Fe3Zn in R-3m was studied in LDA, where its net magnetic moment equals 1.72 μB/atom.
Within r²SCAN+D3(BJ)+SOC, vanadium(IV) sulfide in P6₃/mmc is found to have a net magnetic moment of 0.31 μB/atom.
TiHg in Pmma was studied in LAK, where its net magnetic moment equals 0.67 μB/atom.
Within optB88-vdW, Ba₂RuTlO₆ in Fm3̄m (remark: not the ground state) is found to have a net magnetic moment of 0.29 μB/atom.